Relaxed structures from a DFT study of Cl on C's site at the threading edge (a-type) dislocation in SiC (P63mc)

They can include metastable forms and reference structures, such as a clean host or a free molecule. Learned potentials proposed many of the starting structures, and made any amorphous part.

The defect in the perfect supercell (C239ClSi240, charge +2, net moment 1 μB), relaxed in r2SCAN:
480
Lattice="15.3883 -15.992 0 15.3883 15.992 0 0 0 10.0766" pbc="T T T"
Si 13.831 -13.311 0.007
Si 12.305 -10.651 0
Si 15.381 -10.611 0.011
Si 18.473 -10.611 0.011
Si 10.772 -7.993 -0.001
Si 13.843 -7.977 0
Si 16.927 -7.972 0
Si 20.011 -7.977 0
Si 9.24 -5.335 -0.001
Si 12.312 -5.324 -0.001
Si 15.388 -5.32 0
Si 18.466 -5.32 0
Si 21.543 -5.324 -0.001
Si 4.659 -2.719 0.001
Si 7.714 -2.677 0
Si 10.78 -2.666 -0.001
Si 13.852 -2.662 -0.001
Si 16.927 -2.661 -0.001
Si 20.002 -2.662 -0.001
Si 23.074 -2.666 -0.001
Si 26.14 -2.678 0
Si 6.216 -0.014 0.001
Si 9.253 -0.003 -0.001
Si 24.601 -0.003 -0.001
Si 27.638 -0.014 0.001
Si 4.635 2.681 0.007
Si 7.707 2.671 0
Si 26.147 2.671 0
Si 6.16 5.341 0
Si 9.237 5.331 -0.001
Si 7.694 7.998 -0.001
Si 13.807 13.273 0.001
Si 16.927 13.295 0.009
Si 3.387 -0.183 0.114
Si 30.468 -0.183 0.113
Si 16.927 -12.719 0.213
C 13.845 -13.325 1.886
C 16.927 -13.335 1.94
C 12.305 -10.66 1.888
C 15.368 -10.64 1.901
C 18.486 -10.64 1.901
C 7.696 -8 1.887
C 10.771 -7.996 1.888
C 13.845 -7.985 1.889
C 16.927 -7.988 1.89
C 20.009 -7.985 1.889
C 6.16 -5.339 1.887
C 9.236 -5.333 1.887
C 12.31 -5.326 1.888
C 15.388 -5.325 1.888
C 18.466 -5.325 1.888
C 21.544 -5.326 1.888
C 24.619 -5.333 1.887
C 4.626 -2.68 1.887
C 7.7 -2.67 1.888
C 10.775 -2.665 1.887
C 13.851 -2.662 1.887
C 16.927 -2.662 1.887
C 20.004 -2.662 1.887
C 23.08 -2.665 1.887
C 26.154 -2.67 1.888
C 3.094 -0.015 1.903
C 6.169 -0.004 1.887
C 9.24 0 1.887
C 12.314 0.001 1.887
C 15.389 0.002 1.887
C 18.465 0.002 1.887
C 21.541 0.001 1.887
C 24.614 -0.001 1.887
C 27.686 -0.004 1.887
C 4.621 2.667 1.886
C 7.698 2.665 1.887
C 10.774 2.665 1.887
C 13.851 2.665 1.886
C 16.927 2.666 1.886
C 20.004 2.665 1.886
C 23.08 2.665 1.887
C 26.156 2.665 1.887
C 6.16 5.332 1.888
C 9.235 5.329 1.887
C 12.312 5.329 1.887
C 15.389 5.329 1.886
C 18.466 5.329 1.886
C 21.543 5.329 1.886
C 24.619 5.329 1.887
C 7.695 7.996 1.888
C 10.771 7.992 1.887
C 13.849 7.992 1.886
C 16.927 7.992 1.886
C 20.006 7.992 1.886
C 12.306 10.653 1.886
C 15.387 10.654 1.886
C 18.468 10.654 1.886
C 13.84 13.312 1.887
C 16.927 13.314 1.885
C 15.372 15.977 1.903
Si 15.37 -14.205 2.515
Si 13.839 -11.533 2.524
Si 16.927 -11.498 2.514
Si 9.234 -8.886 2.519
Si 12.309 -8.878 2.519
Si 15.381 -8.861 2.526
Si 18.473 -8.861 2.526
Si 21.545 -8.878 2.519
Si 7.702 -6.227 2.519
Si 10.776 -6.219 2.519
Si 13.849 -6.209 2.52
Si 16.927 -6.208 2.52
Si 20.005 -6.209 2.52
Si 23.079 -6.219 2.519
Si 6.174 -3.572 2.521
Si 9.244 -3.559 2.519
Si 12.315 -3.551 2.519
Si 21.539 -3.551 2.519
Si 24.61 -3.559 2.519
Si 15.39 -3.548 2.519
Si 18.465 -3.548 2.519
Si 1.539 -0.918 2.511
Si 4.665 -0.919 2.538
Si 7.717 -0.896 2.521
Si 10.782 -0.889 2.519
Si 13.854 -0.887 2.519
Si 16.927 -0.886 2.519
Si 20.001 -0.887 2.519
Si 23.072 -0.89 2.519
Si 26.138 -0.896 2.521
Si 29.19 -0.919 2.538
Si 3.095 1.787 2.515
Si 6.171 1.779 2.519
Si 9.242 1.777 2.519
Si 12.316 1.777 2.518
Si 15.39 1.777 2.518
Si 18.465 1.777 2.518
Si 21.539 1.777 2.518
Si 24.612 1.777 2.519
Si 27.683 1.779 2.519
Si 7.701 4.445 2.519
Si 10.775 4.442 2.518
Si 13.851 4.44 2.518
Si 16.927 4.44 2.518
Si 20.004 4.44 2.518
Si 23.079 4.442 2.518
Si 26.154 4.445 2.519
Si 4.627 4.459 2.524
Si 9.232 7.106 2.519
Si 12.309 7.103 2.518
Si 15.388 7.101 2.518
Si 18.467 7.101 2.518
Si 21.545 7.103 2.518
Si 10.764 9.765 2.519
Si 13.844 9.762 2.518
Si 16.927 9.761 2.518
Si 20.01 9.762 2.518
Si 12.292 12.42 2.521
Si 15.38 12.418 2.52
Si 18.474 12.418 2.52
C 15.382 -14.217 4.403
C 13.848 -11.55 4.417
C 16.927 -11.524 4.412
C 9.235 -8.886 4.413
C 12.312 -8.883 4.414
C 15.387 -8.874 4.417
C 18.467 -8.874 4.417
C 21.542 -8.883 4.414
C 7.698 -6.223 4.413
C 10.774 -6.22 4.413
C 13.849 -6.214 4.414
C 16.927 -6.212 4.413
C 20.005 -6.214 4.414
C 23.08 -6.22 4.413
C 6.162 -3.56 4.413
C 9.238 -3.556 4.413
C 12.312 -3.552 4.413
C 15.389 -3.55 4.413
C 18.465 -3.55 4.413
C 21.542 -3.552 4.413
C 24.617 -3.556 4.413
C 1.539 -0.893 4.398
C 4.635 -0.901 4.414
C 7.702 -0.893 4.413
C 10.776 -0.889 4.413
C 13.851 -0.887 4.413
C 16.927 -0.886 4.413
C 20.003 -0.887 4.413
C 23.079 -0.889 4.413
C 26.152 -0.893 4.413
C 29.22 -0.901 4.414
C 3.084 1.775 4.403
C 6.16 1.774 4.411
C 9.236 1.776 4.413
C 12.312 1.777 4.412
C 15.389 1.778 4.412
C 18.465 1.777 4.412
C 21.542 1.777 4.412
C 24.619 1.776 4.412
C 27.695 1.774 4.412
C 4.618 4.442 4.417
C 7.695 4.442 4.413
C 10.772 4.442 4.413
C 13.85 4.442 4.412
C 16.927 4.442 4.412
C 20.005 4.442 4.412
C 23.082 4.441 4.412
C 26.16 4.442 4.413
C 9.231 7.106 4.413
C 12.31 7.106 4.412
C 15.388 7.106 4.412
C 18.466 7.106 4.412
C 21.545 7.106 4.412
C 10.768 9.769 4.412
C 13.848 9.77 4.412
C 16.927 9.77 4.412
C 20.007 9.77 4.412
C 12.304 12.431 4.413
C 15.386 12.434 4.413
C 18.468 12.434 4.413
Si 13.835 -13.321 5.031
Si 16.927 -13.296 4.981
Si 12.304 -10.656 5.038
Si 15.382 -10.643 5.038
Si 18.473 -10.643 5.037
Si 10.771 -7.995 5.037
Si 13.847 -7.986 5.039
Si 16.927 -7.982 5.039
Si 20.008 -7.986 5.039
Si 6.162 -5.342 5.036
Si 9.238 -5.334 5.037
Si 12.312 -5.327 5.038
Si 15.388 -5.323 5.038
Si 18.466 -5.324 5.038
Si 21.542 -5.327 5.038
Si 24.617 -5.334 5.037
Si 4.628 -2.686 5.036
Si 7.705 -2.672 5.037
Si 10.778 -2.665 5.037
Si 13.852 -2.662 5.037
Si 16.927 -2.661 5.037
Si 20.002 -2.662 5.037
Si 23.076 -2.666 5.037
Si 26.149 -2.672 5.037
Si 3.1 -0.012 4.985
Si 6.178 0 5.036
Si 9.245 0 5.036
Si 12.316 0.001 5.037
Si 15.39 0.001 5.037
Si 18.464 0.001 5.037
Si 21.538 0.001 5.037
Si 24.609 0 5.036
Si 27.677 0 5.035
Si 30.754 -0.011 4.984
Si 4.631 2.671 5.031
Si 7.705 2.668 5.036
Si 10.778 2.666 5.036
Si 13.852 2.665 5.036
Si 16.927 2.664 5.036
Si 20.002 2.665 5.036
Si 23.076 2.666 5.036
Si 26.149 2.668 5.035
Si 6.162 5.336 5.038
Si 9.237 5.331 5.037
Si 12.313 5.328 5.036
Si 15.389 5.327 5.036
Si 18.465 5.326 5.036
Si 21.542 5.328 5.036
Si 24.617 5.331 5.037
Si 7.695 7.997 5.037
Si 10.771 7.991 5.037
Si 13.849 7.988 5.036
Si 16.927 7.987 5.036
Si 20.006 7.988 5.036
Si 23.084 7.991 5.037
Si 12.305 10.65 5.036
Si 15.387 10.647 5.035
Si 18.468 10.647 5.035
Si 13.838 13.307 5.036
Si 16.927 13.311 5.029
C 13.845 -13.329 6.924
C 16.927 -13.308 6.898
C 12.31 -10.66 6.927
C 15.387 -10.655 6.926
C 18.467 -10.655 6.926
C 7.696 -7.998 6.925
C 10.772 -7.996 6.926
C 13.849 -7.991 6.926
C 16.927 -7.987 6.924
C 20.005 -7.991 6.926
C 6.159 -5.335 6.924
C 9.235 -5.332 6.925
C 12.311 -5.328 6.926
C 15.388 -5.326 6.926
C 18.466 -5.326 6.926
C 21.543 -5.329 6.926
C 24.619 -5.333 6.925
C 4.622 -2.671 6.925
C 7.699 -2.669 6.925
C 10.774 -2.665 6.925
C 13.85 -2.663 6.926
C 16.927 -2.663 6.926
C 20.004 -2.663 6.926
C 23.08 -2.666 6.925
C 26.155 -2.669 6.925
C 3.094 -0.012 6.897
C 6.161 -0.005 6.925
C 9.237 -0.002 6.925
C 12.313 0 6.925
C 15.389 0.001 6.925
C 18.465 0.001 6.925
C 21.542 0 6.925
C 24.617 -0.002 6.925
C 27.693 -0.005 6.925
C 30.76 -0.012 6.897
C 4.621 2.664 6.925
C 7.697 2.665 6.925
C 10.774 2.665 6.925
C 13.85 2.665 6.925
C 16.927 2.665 6.925
C 20.004 2.665 6.925
C 23.081 2.665 6.925
C 26.157 2.665 6.925
C 6.156 5.332 6.927
C 9.233 5.33 6.925
C 12.311 5.329 6.925
C 15.388 5.329 6.924
C 18.466 5.329 6.924
C 21.544 5.329 6.925
C 24.621 5.33 6.925
C 7.693 7.996 6.926
C 10.77 7.994 6.925
C 13.849 7.993 6.925
C 16.927 7.993 6.924
C 20.006 7.993 6.924
C 12.307 10.657 6.924
C 15.388 10.657 6.924
C 18.467 10.657 6.924
C 13.844 13.321 6.925
C 16.927 13.324 6.928
Si 1.539 0.891 7.19
Si 15.37 -12.421 7.543
Si 18.484 -12.421 7.543
Si 3.087 -1.801 7.538
Si 4.641 0.893 7.537
Si 29.214 0.893 7.537
Si 15.379 14.191 7.537
Si 12.297 -12.431 7.556
Si 10.767 -9.77 7.557
Si 13.843 -9.76 7.56
Si 16.927 -9.755 7.554
Si 20.012 -9.76 7.56
Si 9.234 -7.109 7.557
Si 12.309 -7.102 7.558
Si 15.387 -7.098 7.558
Si 18.467 -7.098 7.558
Si 21.546 -7.102 7.558
Si 4.623 -4.46 7.552
Si 7.701 -4.449 7.556
Si 10.775 -4.442 7.557
Si 13.85 -4.438 7.558
Si 16.927 -4.437 7.558
Si 20.004 -4.438 7.558
Si 23.079 -4.442 7.557
Si 26.154 -4.449 7.556
Si 6.169 -1.786 7.552
Si 9.242 -1.779 7.556
Si 12.315 -1.776 7.557
Si 15.39 -1.774 7.557
Si 18.465 -1.774 7.557
Si 21.539 -1.776 7.557
Si 24.612 -1.779 7.556
Si 27.685 -1.786 7.552
Si 7.71 0.891 7.552
Si 10.78 0.889 7.556
Si 13.853 0.889 7.556
Si 16.927 0.889 7.556
Si 20.002 0.889 7.556
Si 23.074 0.889 7.556
Si 26.144 0.891 7.552
Si 6.169 3.561 7.556
Si 9.241 3.556 7.556
Si 12.315 3.553 7.556
Si 15.39 3.551 7.556
Si 18.465 3.551 7.556
Si 21.54 3.553 7.556
Si 24.613 3.556 7.556
Si 7.699 6.222 7.558
Si 10.774 6.217 7.556
Si 13.85 6.214 7.556
Si 16.927 6.212 7.556
Si 20.004 6.214 7.556
Si 23.08 6.217 7.556
Si 9.232 8.882 7.557
Si 12.308 8.876 7.556
Si 15.388 8.873 7.555
Si 18.467 8.873 7.555
Si 21.546 8.876 7.556
Si 13.843 11.532 7.552
Si 16.927 11.531 7.553
C 15.342 -12.412 9.43
C 18.512 -12.412 9.43
C 16.927 -9.746 9.443
C 4.623 -4.466 9.447
C 3.093 -1.813 9.445
Cl 1.539 0.892 9.449
C 4.647 0.887 9.444
C 7.712 0.892 9.448
C 26.142 0.891 9.448
C 29.208 0.887 9.444
C 16.927 6.216 9.45
C 12.308 8.876 9.45
C 15.389 8.878 9.45
C 18.466 8.878 9.45
C 21.546 8.876 9.45
C 13.843 11.526 9.447
C 16.927 11.543 9.449
C 15.373 14.179 9.444
C 12.305 -12.438 9.451
C 10.769 -9.772 9.451
C 13.838 -9.753 9.453
C 20.016 -9.753 9.453
C 9.233 -7.109 9.451
C 12.306 -7.1 9.452
C 15.385 -7.098 9.453
C 18.469 -7.098 9.453
C 21.548 -7.1 9.452
C 7.697 -4.448 9.451
C 10.772 -4.44 9.451
C 13.848 -4.438 9.452
C 16.927 -4.437 9.452
C 20.006 -4.438 9.452
C 23.083 -4.44 9.451
C 26.157 -4.448 9.451
C 6.165 -1.786 9.45
C 9.238 -1.777 9.451
C 12.313 -1.775 9.451
C 15.389 -1.774 9.451
C 18.466 -1.774 9.451
C 21.542 -1.775 9.451
C 24.617 -1.778 9.451
C 27.689 -1.786 9.45
C 10.778 0.889 9.45
C 13.852 0.889 9.45
C 16.927 0.889 9.45
C 20.003 0.889 9.45
C 23.076 0.889 9.45
C 6.161 3.554 9.451
C 9.237 3.554 9.45
C 12.313 3.553 9.45
C 15.389 3.553 9.45
C 18.466 3.553 9.45
C 21.542 3.553 9.45
C 24.617 3.554 9.45
C 7.697 6.219 9.452
C 10.773 6.216 9.451
C 13.85 6.216 9.45
C 20.004 6.216 9.45
C 23.082 6.216 9.45
C 9.233 8.882 9.451
Si 7.698 -8.002 10.075
Si 6.17 -5.35 10.075
Si 24.614 -5.335 10.075
Si 12.318 0 10.075
Si 15.39 0.001 10.075
Si 18.464 0.001 10.075
Si 21.536 0 10.075
Si 10.779 2.666 10.075
Si 13.852 2.664 10.075
Si 16.927 2.664 10.075
Si 20.002 2.664 10.075
Si 23.076 2.666 10.075
Si 12.312 5.328 10.075
Si 15.389 5.326 10.075
Si 18.466 5.326 10.075
Si 21.542 5.328 10.075
Si 24.618 5.332 10.075
Si 10.768 7.989 10.075
Si 13.847 7.987 10.075
Si 16.927 7.986 10.075
Si 20.007 7.987 10.075
Si 12.297 10.642 10.075
Si 15.386 10.643 10.075
Si 18.469 10.643 10.075

The defect in the perfect supercell (C239ClSi240, charge +2, net moment 1 μB), relaxed in r2SCAN:
480
Lattice="15.3883 -15.992 0 15.3883 15.992 0 0 0 10.0766" pbc="T T T"
Si 12.305 -10.647 0.001
Si 18.471 -10.646 0.001
Si 10.77 -7.99 0
Si 13.847 -7.987 -0.001
Si 16.928 -7.987 -0.001
Si 20.006 -7.99 -0.001
Si 12.311 -5.327 -0.001
Si 15.388 -5.326 -0.001
Si 18.465 -5.327 -0.001
Si 13.85 -2.664 -0.001
Si 16.925 -2.664 -0.001
Si 4.623 2.672 0.002
Si 26.152 2.672 0.002
Si 6.158 5.334 0
Si 24.617 5.334 0
Cl 15.388 -15.988 1.852
C 13.797 -13.303 1.86
C 16.979 -13.303 1.86
C 12.299 -10.642 1.888
C 15.388 -10.631 1.875
C 18.476 -10.642 1.888
C 7.693 -7.998 1.887
C 10.767 -7.988 1.887
C 13.845 -7.985 1.888
C 16.931 -7.985 1.888
C 20.009 -7.988 1.887
C 6.158 -5.337 1.886
C 9.232 -5.329 1.887
C 12.309 -5.326 1.887
C 15.388 -5.326 1.888
C 18.467 -5.326 1.887
C 21.543 -5.329 1.887
C 24.617 -5.337 1.886
C 4.626 -2.674 1.885
C 7.699 -2.666 1.887
C 10.773 -2.664 1.887
C 13.849 -2.664 1.887
C 16.926 -2.664 1.887
C 20.003 -2.664 1.887
C 23.077 -2.666 1.887
C 26.149 -2.674 1.885
C 3.108 -0.002 1.88
C 6.173 0.003 1.883
C 9.239 0.001 1.886
C 12.312 0 1.887
C 15.388 0 1.887
C 18.463 0 1.887
C 21.537 0.001 1.886
C 24.602 0.003 1.883
C 27.668 -0.002 1.88
C 4.623 2.666 1.891
C 7.699 2.666 1.887
C 10.774 2.664 1.887
C 13.85 2.664 1.887
C 16.926 2.664 1.887
C 20.002 2.664 1.887
C 23.077 2.666 1.887
C 26.152 2.666 1.891
C 6.158 5.331 1.888
C 9.234 5.328 1.887
C 12.311 5.327 1.887
C 15.388 5.327 1.887
C 18.465 5.327 1.887
C 21.542 5.328 1.887
C 24.618 5.331 1.888
C 7.694 7.994 1.887
C 10.769 7.987 1.886
C 13.849 7.989 1.886
C 16.926 7.989 1.886
C 20.006 7.987 1.886
C 12.304 10.638 1.882
C 18.472 10.638 1.882
C 15.388 10.655 1.887
C 13.836 13.29 1.878
C 16.94 13.29 1.878
Si 13.845 -11.506 2.522
Si 16.931 -11.505 2.522
Si 9.232 -8.882 2.519
Si 12.304 -8.866 2.519
Si 15.388 -8.859 2.514
Si 18.471 -8.866 2.519
Si 21.543 -8.882 2.519
Si 7.7 -6.223 2.519
Si 10.772 -6.213 2.519
Si 13.848 -6.209 2.519
Si 16.928 -6.209 2.519
Si 20.003 -6.213 2.519
Si 23.075 -6.223 2.518
Si 6.174 -3.566 2.518
Si 9.24 -3.555 2.519
Si 12.313 -3.551 2.519
Si 18.463 -3.55 2.519
Si 21.535 -3.555 2.519
Si 24.601 -3.566 2.518
Si 15.388 -3.55 2.519
Si 4.675 -0.901 2.519
Si 7.713 -0.891 2.519
Si 10.779 -0.889 2.519
Si 13.851 -0.888 2.519
Si 16.925 -0.888 2.519
Si 19.997 -0.889 2.519
Si 23.062 -0.891 2.519
Si 26.1 -0.901 2.519
Si 3.096 1.791 2.526
Si 6.169 1.783 2.52
Si 9.24 1.777 2.519
Si 12.313 1.775 2.519
Si 15.388 1.775 2.519
Si 18.462 1.775 2.519
Si 21.536 1.777 2.519
Si 24.607 1.783 2.52
Si 27.679 1.791 2.526
Si 7.697 4.443 2.519
Si 10.773 4.439 2.519
Si 13.849 4.437 2.518
Si 16.926 4.437 2.518
Si 20.003 4.439 2.519
Si 23.078 4.443 2.519
Si 4.621 4.453 2.52
Si 26.154 4.453 2.52
Si 9.229 7.101 2.518
Si 12.308 7.099 2.518
Si 15.388 7.097 2.518
Si 18.467 7.099 2.518
Si 21.546 7.101 2.518
Si 10.758 9.754 2.518
Si 13.846 9.754 2.519
Si 16.93 9.755 2.519
Si 20.018 9.754 2.518
Si 12.27 12.386 2.518
Si 15.388 12.408 2.531
Si 18.505 12.386 2.518
Si 1.839 -1.067 2.625
Si 28.936 -1.067 2.625
Si 15.388 -13.617 2.708
C 13.839 -11.535 4.418
C 16.936 -11.535 4.418
C 9.232 -8.884 4.413
C 12.307 -8.876 4.414
C 15.388 -8.876 4.41
C 18.468 -8.876 4.414
C 21.543 -8.884 4.413
C 7.696 -6.221 4.413
C 10.771 -6.216 4.413
C 13.849 -6.214 4.413
C 16.927 -6.214 4.413
C 20.004 -6.216 4.413
C 23.079 -6.221 4.413
C 6.16 -3.558 4.412
C 9.235 -3.554 4.413
C 12.311 -3.552 4.413
C 15.388 -3.552 4.413
C 18.464 -3.552 4.413
C 21.541 -3.554 4.413
C 24.615 -3.558 4.412
C 1.558 -0.903 4.425
C 4.628 -0.892 4.41
C 7.699 -0.89 4.413
C 10.774 -0.889 4.413
C 13.85 -0.888 4.413
C 16.926 -0.888 4.413
C 20.002 -0.889 4.413
C 23.076 -0.89 4.413
C 26.148 -0.892 4.41
C 29.217 -0.903 4.425
C 3.079 1.779 4.417
C 6.159 1.776 4.414
C 9.235 1.776 4.413
C 12.311 1.776 4.413
C 15.388 1.776 4.413
C 18.464 1.776 4.413
C 21.541 1.776 4.413
C 24.617 1.776 4.414
C 27.697 1.779 4.417
C 4.619 4.445 4.414
C 7.695 4.442 4.413
C 10.772 4.441 4.413
C 13.849 4.44 4.413
C 16.926 4.44 4.413
C 20.004 4.441 4.413
C 23.081 4.442 4.413
C 26.157 4.445 4.414
C 9.231 7.105 4.413
C 12.309 7.104 4.412
C 15.388 7.104 4.412
C 18.466 7.104 4.412
C 21.544 7.105 4.413
C 10.767 9.766 4.412
C 13.847 9.767 4.412
C 16.928 9.767 4.412
C 20.009 9.766 4.412
C 12.302 12.427 4.409
C 15.388 12.432 4.417
C 18.474 12.427 4.409
C 15.388 -14.19 4.452
Si 15.388 -15.986 5.013
Si 12.297 -10.644 5.041
Si 15.388 -10.645 5.037
Si 18.478 -10.644 5.041
Si 7.694 -7.998 5.037
Si 10.768 -7.989 5.038
Si 13.848 -7.987 5.037
Si 16.928 -7.987 5.037
Si 20.007 -7.989 5.038
Si 6.161 -5.338 5.037
Si 9.235 -5.33 5.037
Si 12.311 -5.327 5.037
Si 15.388 -5.326 5.038
Si 18.465 -5.326 5.037
Si 21.54 -5.33 5.037
Si 24.614 -5.338 5.037
Si 4.632 -2.675 5.037
Si 7.703 -2.667 5.037
Si 10.776 -2.664 5.037
Si 13.85 -2.664 5.037
Si 16.925 -2.664 5.037
Si 20 -2.664 5.037
Si 23.073 -2.667 5.037
Si 26.144 -2.675 5.037
Si 3.115 0.013 5.047
Si 6.174 0.003 5.039
Si 9.242 0.001 5.037
Si 12.314 0 5.037
Si 15.388 -0.001 5.037
Si 18.462 0 5.037
Si 21.534 0.001 5.037
Si 24.601 0.003 5.039
Si 27.661 0.013 5.047
Si 4.632 2.675 5.038
Si 7.703 2.668 5.038
Si 10.776 2.664 5.037
Si 13.85 2.662 5.037
Si 16.925 2.662 5.037
Si 20 2.664 5.037
Si 23.073 2.668 5.038
Si 26.144 2.675 5.038
Si 6.161 5.335 5.038
Si 9.235 5.328 5.037
Si 12.311 5.325 5.037
Si 15.388 5.323 5.037
Si 18.464 5.325 5.037
Si 21.54 5.328 5.037
Si 24.614 5.335 5.038
Si 7.693 7.994 5.037
Si 10.769 7.986 5.037
Si 13.848 7.983 5.037
Si 16.928 7.983 5.037
Si 20.007 7.986 5.037
Si 12.303 10.641 5.038
Si 15.388 10.638 5.039
Si 18.473 10.641 5.038
Si 13.838 13.287 5.048
Si 16.938 13.287 5.048
Si 13.823 -13.295 5.062
Si 16.952 -13.295 5.062
C 13.84 -13.311 6.934
C 16.936 -13.311 6.934
C 12.305 -10.654 6.928
C 15.388 -10.655 6.926
C 18.471 -10.654 6.928
C 7.694 -7.997 6.925
C 10.769 -7.993 6.926
C 13.848 -7.992 6.925
C 16.927 -7.992 6.925
C 20.006 -7.993 6.926
C 6.157 -5.333 6.925
C 9.233 -5.33 6.926
C 12.31 -5.329 6.926
C 15.388 -5.329 6.926
C 18.465 -5.329 6.926
C 21.543 -5.33 6.925
C 24.618 -5.333 6.925
C 4.621 -2.67 6.923
C 7.696 -2.667 6.925
C 10.772 -2.665 6.925
C 13.849 -2.665 6.926
C 16.926 -2.665 6.926
C 20.003 -2.665 6.925
C 23.079 -2.667 6.925
C 26.155 -2.67 6.923
C 3.092 -0.004 6.922
C 6.16 -0.001 6.926
C 9.236 -0.001 6.925
C 12.311 -0.001 6.925
C 15.388 -0.001 6.925
C 18.464 -0.001 6.925
C 21.54 -0.001 6.925
C 24.615 -0.001 6.926
C 27.684 -0.004 6.922
C 4.621 2.667 6.926
C 7.696 2.665 6.926
C 10.773 2.664 6.925
C 13.849 2.664 6.925
C 16.926 2.664 6.925
C 20.003 2.664 6.925
C 23.079 2.665 6.926
C 26.155 2.667 6.926
C 6.157 5.332 6.926
C 9.233 5.329 6.925
C 12.31 5.328 6.925
C 15.388 5.327 6.925
C 18.465 5.328 6.925
C 21.542 5.329 6.925
C 24.618 5.332 6.926
C 7.694 7.995 6.925
C 10.77 7.992 6.925
C 13.849 7.991 6.925
C 16.927 7.991 6.925
C 20.006 7.992 6.925
C 12.306 10.654 6.925
C 15.388 10.654 6.926
C 18.469 10.654 6.925
C 13.838 13.312 6.921
C 16.937 13.312 6.921
C 15.388 15.987 6.918
Si 3.092 -1.786 7.549
Si 27.683 -1.786 7.549
Si 1.573 0.908 7.507
Si 29.202 0.908 7.507
Si 15.388 14.171 7.504
Si 12.291 -12.42 7.561
Si 15.388 -12.42 7.557
Si 18.485 -12.42 7.561
Si 10.764 -9.764 7.559
Si 13.844 -9.762 7.557
Si 16.931 -9.762 7.557
Si 20.012 -9.764 7.559
Si 9.231 -7.106 7.557
Si 12.309 -7.102 7.557
Si 15.388 -7.102 7.557
Si 18.467 -7.102 7.557
Si 21.544 -7.106 7.557
Si 4.623 -4.452 7.555
Si 26.152 -4.452 7.555
Si 7.698 -4.444 7.557
Si 10.773 -4.441 7.557
Si 13.849 -4.44 7.557
Si 16.926 -4.44 7.557
Si 20.002 -4.441 7.557
Si 23.077 -4.444 7.556
Si 6.166 -1.779 7.555
Si 9.239 -1.777 7.557
Si 12.313 -1.777 7.557
Si 15.388 -1.777 7.557
Si 18.463 -1.777 7.557
Si 21.537 -1.777 7.557
Si 24.609 -1.779 7.555
Si 4.637 0.896 7.557
Si 7.705 0.89 7.556
Si 10.777 0.888 7.557
Si 13.851 0.887 7.557
Si 16.925 0.887 7.557
Si 19.999 0.888 7.557
Si 23.07 0.89 7.556
Si 26.139 0.896 7.557
Si 15.388 3.549 7.557
Si 18.463 3.55 7.557
Si 6.165 3.559 7.558
Si 9.238 3.553 7.557
Si 12.312 3.55 7.557
Si 21.537 3.553 7.557
Si 24.61 3.559 7.558
Si 7.697 6.219 7.557
Si 10.772 6.213 7.557
Si 13.849 6.21 7.557
Si 16.926 6.21 7.557
Si 20.003 6.213 7.557
Si 23.078 6.219 7.557
Si 9.231 8.879 7.556
Si 12.307 8.871 7.556
Si 15.388 8.869 7.557
Si 18.468 8.871 7.556
Si 21.545 8.879 7.556
Si 13.844 11.525 7.555
Si 16.932 11.525 7.555
C 13.845 -9.768 9.449
C 16.93 -9.768 9.449
C 4.618 -4.448 9.45
C 26.158 -4.448 9.45
C 3.083 -1.783 9.446
C 27.693 -1.783 9.446
C 1.559 0.895 9.418
C 29.216 0.895 9.418
C 12.31 8.877 9.449
C 18.466 8.877 9.449
C 15.388 14.181 9.416
C 12.303 -12.433 9.451
C 15.388 -12.434 9.452
C 18.472 -12.433 9.451
C 10.767 -9.77 9.452
C 20.009 -9.77 9.452
C 9.23 -7.106 9.451
C 12.308 -7.105 9.451
C 15.388 -7.105 9.452
C 18.467 -7.105 9.451
C 21.545 -7.106 9.451
C 7.694 -4.443 9.451
C 10.771 -4.441 9.451
C 13.849 -4.441 9.451
C 16.927 -4.441 9.451
C 20.005 -4.441 9.451
C 23.082 -4.443 9.451
C 6.158 -1.778 9.45
C 9.234 -1.777 9.451
C 12.311 -1.777 9.451
C 15.388 -1.777 9.451
C 18.465 -1.777 9.451
C 21.541 -1.777 9.451
C 24.618 -1.778 9.45
C 4.619 0.889 9.453
C 7.697 0.889 9.45
C 10.773 0.888 9.451
C 13.85 0.888 9.451
C 16.926 0.888 9.451
C 20.002 0.888 9.451
C 23.078 0.889 9.45
C 26.157 0.889 9.453
C 6.157 3.554 9.453
C 9.234 3.553 9.451
C 12.311 3.552 9.451
C 15.388 3.551 9.451
C 18.464 3.552 9.451
C 21.541 3.553 9.451
C 24.619 3.554 9.453
C 7.695 6.218 9.451
C 10.772 6.215 9.451
C 13.849 6.215 9.451
C 16.926 6.215 9.451
C 20.003 6.215 9.451
C 23.08 6.218 9.451
C 9.233 8.881 9.451
C 15.388 8.88 9.451
C 21.543 8.881 9.451
C 13.847 11.542 9.45
C 16.928 11.541 9.45
Si 15.388 15.986 9.641
Si 13.841 -13.303 10.061
Si 16.934 -13.303 10.061
Si 15.388 -10.637 10.071
Si 7.695 -7.998 10.075
Si 6.163 -5.338 10.074
Si 9.236 -5.33 10.075
Si 21.54 -5.33 10.075
Si 24.613 -5.338 10.074
Si 4.634 -2.677 10.07
Si 7.703 -2.668 10.074
Si 10.776 -2.665 10.075
Si 20 -2.665 10.075
Si 23.072 -2.668 10.074
Si 26.142 -2.677 10.07
Si 3.099 -0.012 10.056
Si 6.17 -0.001 10.071
Si 9.24 -0.001 10.075
Si 12.313 -0.001 10.075
Si 15.388 -0.001 10.075
Si 18.462 -0.001 10.075
Si 21.536 -0.001 10.075
Si 24.606 -0.001 10.071
Si 27.676 -0.012 10.056
Si 7.7 2.667 10.075
Si 10.775 2.664 10.075
Si 13.85 2.662 10.075
Si 16.926 2.662 10.075
Si 20.001 2.664 10.075
Si 23.076 2.667 10.075
Si 9.234 5.328 10.075
Si 12.31 5.325 10.075
Si 15.388 5.324 10.075
Si 18.465 5.325 10.075
Si 21.542 5.328 10.075
Si 7.692 7.994 10.075
Si 10.768 7.988 10.074
Si 13.848 7.986 10.074
Si 16.928 7.986 10.074
Si 20.008 7.988 10.074
Si 12.301 10.645 10.07
Si 15.388 10.647 10.074
Si 18.475 10.645 10.07
Si 13.826 13.307 10.054
Si 16.949 13.307 10.054
